Simulation summary

[r2SCAN molecular dynamics] bare Pt(111), one impact of a neutral 6.8 eV Xe atom, incident at 45° from the normal, on a line that passes 1.17 Å from Pt at the top and 1.94 Å from Pt at the top, slab at 0 K, depths below the host's highest atom, negative above it (remark: one trajectory, not a mean): E_kin of the slab at 119.8 fs = 0.92 eV, E_kin of the slab at 143.7 fs = 1.88 eV, E_kin of the slab at 201.3 fs = 1.25 eV, E_kin of the slab at 256.4 fs = 1.09 eV, E_kin of the slab at 284.1 fs = 1.13 eV, E_kin of the slab at 339.7 fs = 1.51 eV
[r2SCAN molecular dynamics] clean (110)-oriented tungsten surface, one impact of a neutral 5 eV F atom, normal incidence, aimed 0.1 Å from the topmost W atom, impact parameters 0.10 Å to top-layer W and 1.48 Å to W lying 2.1 Å below the top, slab temperature 0 K, depth measured from the topmost host atom (negative above it) (remark: the total energy wasn't well conserved; one trajectory, not a mean): E_kin of the slab at 41.4 fs = 1.21 eV, E_kin of the slab at 86.4 fs = 0.41 eV
[r2SCAN molecular dynamics] amorphous SiO2 with 1.4 free OH per nm², one impact of a neutral 25 eV Ar atom, incident along the normal, aimed at a point 0.1 Å from the highest Si atom, on a line that passes 1.28 Å from O at the top and 1.96 Å from H 0.1 Å above the top, slab at 0 K, depths below the host's highest atom, negative above it (remark: one trajectory, not a mean; a learned potential made the glass): E_kin of the slab at 65.8 fs = 10.92 eV, E_kin of the slab at 80.8 fs = 9.23 eV, E_kin of the slab at 95.8 fs = 8.50 eV, E_kin of the slab at 136 fs = 10.57 eV
[r2SCAN molecular dynamics] Br-terminated Si(100)-(2×1) (one Br per dimer atom), one impact of a neutral 15 eV Ar atom, incident along the normal, aimed at a point 0.1 Å from the middle of the widest gap between the top atoms, on a line that passes 1.90 Å from Si 1.2 Å below the top and 0.15 Å from Si 2.5 Å below the top, slab at 0 K, depths below the host's highest atom, negative above it (remark: the total energy wasn't well conserved; one trajectory, not a mean): E_kin of the slab at 1.3 fs = 0.00 eV, E_kin of the slab at 8.9 fs = 0.00 eV, E_kin of the slab at 16.6 fs = 0.00 eV, E_kin of the slab at 24.4 fs = 0.02 eV, E_kin of the slab at 32.5 fs = 0.09 eV, E_kin of the slab at 40.8 fs = 0.29 eV
[r2SCAN molecular dynamics] graphite(0001) surface, one impact of a neutral 48 eV Ar atom, normal incidence, aimed 0.1 Å from the center of the widest gap in the top layer, impact parameters 1.32 and 1.36 Å to two top-layer C atoms, slab temperature 0 K, depth measured from the topmost host atom (negative above it) (remark: one trajectory, not a mean): E_kin of the slab at 229.8 fs = 13.52 eV
[r2SCAN molecular dynamics] clean monoclinic HfO2(-111) surface, one impact of a neutral 5 eV Cl atom, incident along the normal, aimed at a point 0.1 Å from the highest Hf atom, on a line that passes 1.69 Å from O at the top and 0.10 Å from Hf 0.9 Å below the top, slab at 0 K, depths below the host's highest atom, negative above it (remark: one trajectory, not a mean): E_kin of the slab at 1.3 fs = 0.00 eV, E_kin of the slab at 13.2 fs = 0.00 eV, E_kin of the slab at 24.9 fs = 0.02 eV, E_kin of the slab at 36.2 fs = 0.07 eV, E_kin of the slab at 51 fs = 0.62 eV, E_kin of the slab at 53.2 fs = 0.98 eV
[r2SCAN molecular dynamics] NH2- and NH-terminated a-Si3N4 (rearranged structure), one impact of a neutral 25 eV Ar atom, incident along the normal, on a line that passes 1.32 Å from N 3.1 Å below the top and 1.86 Å from N 2.8 Å below the top, slab at 0 K, depths below the host's highest atom, negative above it (remark: one trajectory, not a mean; a learned potential made the glass): E_kin of the slab at 215.6 fs = 6.17 eV
[r2SCAN molecular dynamics] MoS2 (monolayer), one impact of a neutral 5 eV H atom, incident along the normal, aimed at a point 0.1 Å from the highest Mo atom, on a line that passes 1.77 Å from S at the top and 1.80 Å from S at the top, slab at 0 K, depths below the host's highest atom, negative above it (remark: one trajectory, not a mean): E_kin of the slab at 12.3 fs = 0.22 eV, E_kin of the slab at 14.5 fs = 0.24 eV, E_kin of the slab at 16.6 fs = 0.24 eV, E_kin of the slab at 18.7 fs = 0.22 eV, E_kin of the slab at 20.8 fs = 0.19 eV, E_kin of the slab at 22.9 fs = 0.16 eV